formula  symmetry  measured  functional  result
Sn2S3  P21/m  -  r²SCAN+rVV10  mean phonon frequency (Sn) 109 cm-1; mean phonon frequency (S) 222 cm-1
La2GeI2  R-3m  -  r²SCAN+rVV10  mean phonon frequency (La) 104 cm-1; mean phonon frequency (Ge) 137 cm-1; mean phonon frequency (I) 74 cm-1
Cs2KRh(CN)6  P2_1/c  -  DFT (r2SCAN)  mean phonon frequency (Cs) 46 cm-1; mean phonon frequency (K) 124 cm-1; mean phonon frequency (Rh) 228 cm-1; mean phonon frequency (C) 720 cm-1; mean phonon frequency (N) 496 cm-1
MnPt7  Fm-3m  -  DFT (r2SCAN)  mean phonon frequency (Mn) 181 cm-1; mean phonon frequency (Pt) 118 cm-1
MgSc2O4  Fd-3m  -  DFT (r2SCAN)  mean phonon frequency (Mg) 314 cm-1; mean phonon frequency (Sc) 297 cm-1; mean phonon frequency (O) 436 cm-1
lithium tetrachlorozincate (Li2ZnCl4)  Pnma  -  DFT (r2SCAN)  mean phonon frequency (Li) 222 cm-1; mean phonon frequency (Zn) 151 cm-1; mean phonon frequency (Cl) 164 cm-1
CoCr2SeS3  Imm2  -  DFT (r2SCAN)  mean phonon frequency (Co) 183 cm-1; mean phonon frequency (Cr) 232 cm-1; mean phonon frequency (Se) 172 cm-1; mean phonon frequency (S) 271 cm-1
ErS2  P21/c  -  DFT (r2SCAN)  mean phonon frequency (Er) 101 cm-1; mean phonon frequency (S) 246 cm-1
calcium selenate (CaSeO4)  I4_1/a  -  DFT (r2SCAN)  mean phonon frequency (Ca) 197 cm-1; mean phonon frequency (Se) 342 cm-1; mean phonon frequency (O) 461 cm-1
KLuO2  R-3m  -  DFT (r2SCAN)  mean phonon frequency (K) 152 cm-1; mean phonon frequency (Lu) 137 cm-1; mean phonon frequency (O) 379 cm-1
holmium monosilicate (Ho2SiO5)  P2_1/c  -  DFT (r2SCAN)  mean phonon frequency (Ho) 139 cm-1; mean phonon frequency (Si) 597 cm-1; mean phonon frequency (O) 473 cm-1
orthorhombic distrontium silicide  -  -  DFT (r2SCAN)  mean phonon frequency (Sr) 97 cm-1; mean phonon frequency (Si) 189 cm-1
Ag7ZnF12  R-3  -  DFT (r2SCAN)  mean phonon frequency 177 cm-1; Debye temperature of the mean phonon frequency 339 K; widest phonon gap 27 cm-1; zero point energy 32.9 meV/atom; isochoric specific heat at 298 K 0.439 J/(g K)
vanadium dioxide (VO2)  Pbca  VO2 (semiconducting (low-temperature), P21/c): Debye temperature 750 K (150 to 300 K, calorimetric, heat capacity)  r²SCAN+U  mean phonon frequency 403 cm-1; Debye temperature of the mean phonon frequency 774 K; widest phonon gap 10 cm-1; zero point energy 75.0 meV/atom; isochoric specific heat at 298 K 0.656 J/(g K)
thallium tetrafluoroaluminate (TlAlF4)  C2/c  -  DFT (r2SCAN)  mean phonon frequency (Tl) 47 cm-1; mean phonon frequency (Al) 451 cm-1; mean phonon frequency (F) 314 cm-1
Ca3MnO4  C2/m  -  r²SCAN+U  mean phonon frequency (Ca) 249 cm-1; mean phonon frequency (Mn) 155 cm-1; mean phonon frequency (O) 349 cm-1